DFT results

crystal; space group; method; spectral reflectance R(λ) at 450 nm [%]; spectral reflectance R(λ) at 550 nm [%]; spectral reflectance R(λ) at 633 nm [%]; spectral reflectance R(λ) at 650 nm [%]
NbPd2Zn; No. 123; r²SCAN; 48; 57; 60; 61
AuBa2Ge3Zn4; No. 115; r²SCAN; 53; 53; 50; 49